Calculated properties

GGA-PBEsol predicts that LiO3Cl (P21/m) has a ⟨dNN⟩ (Li site, 9-fold coordination) of 2.549 Å.